DFT results

We ran HSE06+D3 on β-acetonitrile (ethanenitrile) (Cmc2$_{1}$) (under 2 GPa pressure) and found that its mean electron mass is 1.03 m_e.
When orthorhombic Al$_{4}$BPAs$_{4}$ (Imm2) is calculated with PBEsol, the mean electron mass is 0.33 m_e.
When tetragonal Fr$_{2}$AsOF$_{5}$ (I4mm) (-2.4% axial strain in the [110] direction) is calculated with HISS, the mean electron mass is 0.55 m_e.
When monoclinic SrGe$_{5}$Te$_{6}$ (C2/m) is calculated with HSE06, the mean electron mass is 0.13 m_e.
We ran r2SCAN on YAuSnS3 (Cmcm) (+1.5% biaxial strain in the (001) plane) and found that its mean electron mass is 0.44 m_e.
We ran mTASK on NaMg2AlSeS3 (Cm) (-1% biaxial strain in the (010) plane) and found that its mean electron mass is 0.48 m_e.
We ran AM05 on trigonal In$_{3}$Al$_{3}$P$_{4}$As$_{2}$ (P3m1) (ε$_{biax}$ = +2% in the (0001) plane) and found that its mean electron mass is 0.09 m_e.
We ran r2SCAN on trigonal Zn$_{4}$STe$_{3}$ (P3m1) and found that its mean electron mass is 0.17 m_e.
When monoclinic Ba$_{2}$MnP$_{2}$O$_{8}$ (C2/m) (ε$_{biax}$ = +1.6% in the (001) plane) is calculated with HISS, the mean electron mass is 0.83 m_e.
We ran WC on BaSF (C2/m) and found that its mean electron mass is 1.58 m_e.
We ran vdW-DF on orthorhombic Mg$_{5}$TeSe$_{4}$ (Immm) (ε$_{biax}$ = +2% in the (100) plane) (remark: doubtful) and found that its mean electron mass is 0.29 m_e.
We ran r2SCAN on tetragonal LiCa$_{4}$TaNb$_{2}$O$_{12}$ (I4/mmm) and found that its mean electron mass is 0.77 m_e.
When tetragonal Ag$_{2}$MgSiO$_{4}$ (I-4) (under 6 GPa pressure) is calculated with PBEsol, the mean electron mass is 0.36 m_e.
We ran PBEsol on delafossite LaCuO$_{2}$ (ε$_{biax}$ = +1.5% in the (11-20) plane) and found that its mean electron mass is 0.77 m_e.
When chalcopyrite cadmium silicon diarsenide (I-42d) (-2% axial strain in the [001] direction) is calculated with r2SCAN, the mean electron mass is 0.08 m_e.
When tetragonal Hg$_{2}$Mg$_{5}$S$_{7}$ (I-4m2) is calculated with HSE06, the mean electron mass is 0.31 m_e.